Simulation summary

* Sc2SbS (No. 160): mBEEF density of electronic states g(E) within roughly 0.2 eV on either side of the Fermi level 0.591 states/eV per atom, ⟨v_F⟩ 3.369 10⁵ m/s
* Ta3Sn (No. 223), Cu substitutional on Sn (CuSn), on 1 of 8 sublattice sites: HSE06 hybrid DFT density of electronic states g(E) within roughly 0.4 eV on either side of the Fermi level 0.859 states/eV per atom
* tavorite LiNiSO4F: r2SCAN+rVV10 maximum atom-resolved spin moment 1.733 μ_B
* MgLaPt(100) surface (No. 129), thickness t = 4.2 Å: r2SCAN meta-GGA average distance from each atom to its closest neighbor 2.750 Å, extent of the slab's atomic coordinates along the surface normal 2.873 Å, minimum nearest-neighbour distance 2.708 Å